According to HSE06, near-interfacial V_O defect with one H atom added, a-ZrO2 on a-Al2O3 (distance from interface 1 into the amorphous Al2O3: 5.2 Å) (remark: one site in one model; the passivant doesn't stay bonded at the defect; this method missed its lab check) has an isotropic Al-27 hyperfine coupling constant of the atom with the largest spin density, charge state +2 of 475.7 MHz.
According to HSE06, a Si dangling bond (two C, one N back bonds) with the Si exchanged for Al, near the nitrided SiO2–4H-SiC(11-20) interface (site 0.7 Å into 4H-SiC from slab interface 2) (remark: one site in one model; this method missed its lab check) has an isotropic Al-27 hyperfine coupling constant of the atom with the largest spin density, charge state -1 of 891.4 MHz.
According to HSE06, a vacant O site near the interface of orthorhombic-phase Hf0.5Zr0.5O2(100) on amorphous Al2O3 (2.3 Å deep in the a-Al2O3 layer measured from interface 1, bonded to 3 Al) (remark: one site in one model; this method missed its lab check) has an isotropic Al-27 hyperfine coupling constant of the atom with the largest spin density, charge state +1 of 526.5 MHz.
According to HSE06, an O vacancy decorated with NH near the interface of amorphous HfO2 on amorphous Al2O3 (distance from interface 1 into the amorphous Al2O3: 0.1 Å) (remark: one site in one model; this method missed its lab check) has an isotropic Al-27 hyperfine coupling constant of the atom with the largest spin density, charge state -1 of 268.3 MHz.
According to HSE06, near-interfacial V_O defect with one H atom added, a-Al2O3 on a-SiO2 (distance from interface 1 into the amorphous Al2O3: 2.1 Å) (remark: one site in one model; this method missed its lab check) has an isotropic Al-27 hyperfine coupling constant of the atom with the largest spin density, charge state 0 of 799.2 MHz.